| compound | space group | functional | result |
|---|---|---|---|
| monoclinic LaYSc2Au4Si4 | C2/m, monoclinic | HSE06 hybrid DFT | formation energy -0.83 eV per atom |
| trigonal HfMn2Pt9 | P-3m1, trigonal | r2SCAN meta-GGA | elastic constant C13 154.5 GPa; elastic constant C33 394.5 GPa; elastic constant C44 84.78 GPa; largest spin moment on one atom 4.213 μB; Poisson's ratio (Hill average) 0.322; longitudinal speed of sound in a polycrystal 4.425 km/s |